When hexagonal ZrCr$_{3}$Mo$_{3}$P$_{4}$ (No. 187) is calculated with r2SCAN meta-GGA (remark: doubtful), the energy of mixing from ZrCr6P4 and ZrMo6P4 in the P-6m2 structure is -55.93 meV/atom.